First-principles data

DFT-HSE06 predicts that La on Hf's site next to a vacancy of O in HfO2 in Pca21 (charge 0, spin 1/2, on the O site with 3 Hf at a mean 2.10 Å, about C1 symmetry, nucleus: O with 4 Hf at 2.04 to 2.25 Å, 5.47 Å from the atom with the most spin) (remark: the electron may be partly the host's own) has a local p-channel spin population (PAW-sphere projection) of 0.006 electrons.